Ca2AgSbSe4 (P2/m) | r2SCAN+rVV10 | field gradient Vzz (Ag) 2.24 ×10²¹ V/m² | field gradient's asymmetry (Ag) 0.01 | field gradient Vzz (Sb) -8.26 ×10²¹ V/m² | field gradient's asymmetry (Sb) 0.19 | quadrupole coupling size (Sb) 108 MHz | highest NQR line (Sb) 32.3 MHz
ReFeSr2O6 (C2/m, #12) | r2SCAN+U | field gradient Vzz (Re) -2.83 ×10²¹ V/m² | field gradient's asymmetry (Re) 0.36 | quadrupole coupling size (Re) 133 MHz | highest NQR line (Re) 38.8 MHz